| crystal | space group | system | method | remark | substitution energy E_sub [eV] |
|---|---|---|---|---|---|
| rhombohedral Ag3 F7 Ti1 | R3m | vanadium-on-Ti substitution, 1/4 substitution | optB88-vdW | doubtful: it includes the strain energy of another functional's geometry | 3.06 |
| B2 ruthenium aluminide | - | Sn-on-Ru substitution, 1/16 substitution | hybrid DFT (HSE06) | doubtful: it includes the strain energy of another functional's geometry | 0.30 |